Calculated properties

Compound, Symmetry, measured, Method, Remark, Formation energy from the elements [eV per atom]
Ga2Te3, Fmm2, "Ga2Te3 (α, F-43m): formation enthalpy -239 kJ/mol, or -0.495 eV/atom", PET-OMAD-S (machine-learned potential), doubtful: it includes the strain energy of another functional's geometry, -0.16
BaS4SrZr, "P2_1/m, #11", -, PBEsol, -, -1.85
C10H8Br2F2Sb2Ni, "P-1, #2", -, r2SCAN+rVV10, doubtful: it includes the strain energy of another functional's geometry, -0.07
Ba2PdS, "Fd-3m, #227", -, LDA, doubtful: it includes the strain energy of another functional's geometry, -1.30
C4H4N6O5, "P2_1/c, #14", -, r2SCAN+D3(BJ), -, -0.18
Au4Ca2GaZn3, "P-4m2, #115", -, LDA, doubtful: it includes the strain energy of another functional's geometry, -0.46
S2TaTe2Zr, "P3m1, #156", -, LDA, doubtful: it includes the strain energy of another functional's geometry, -0.98
Nb2RuIrO8, Imm2, -, MACE-MPA-0 (machine-learned potential), -, -1.88
CdMgS2Se2Zn2, "Cm, #8", -, HSE06, -, -1.00
PtS6Sn2, "P-3m1, #164", -, r2SCAN, doubtful: it includes the strain energy of another functional's geometry, -0.49
HfSi4TiZr4, "P4/m, #83", -, r2SCAN, -, -0.90
Cu2GeAs2, I-42d, -, HSE06, doubtful: it includes the strain energy of another functional's geometry, 0.00
Cs3TaO4, Imm2, -, HSE06, -, -2.27
AlAs5Ga6N2, "Cm, #8", -, r2SCAN, -, -0.36
Ca3Y, P4/nmm, -, TPSS, doubtful: it includes the strain energy of another functional's geometry, 0.04
CuNiY, "Pmma, #51", -, LDA, doubtful: it includes the strain energy of another functional's geometry, -0.30
Hf4TaN4, I4/m, -, HSE06, -, -1.54
PoTeZr, "P6_3mc, #186", -, r2SCAN+D3(BJ), -, -0.91
CuHfSi, "Pnma, #62", -, r2SCAN, -, -0.64
F6PbRh, "R-3m, #166", -, TM, doubtful: it includes the strain energy of another functional's geometry, -1.94
AsRh, "P6_3/mmc, #194", -, rSCAN, doubtful: it includes the strain energy of another functional's geometry, -0.44
Mo3VS8, P63/mmc, -, r2SCAN+rVV10, -, -1.07
MnPd2Al, P4/mmm, -, PET-OMat-S (machine-learned potential), not the ground state, -0.57
rutile O2Sn, -, "formation enthalpy -580.7 kJ/mol, or -2.006 eV/atom (tetragonal, 298 K)", HSE06, -, -1.73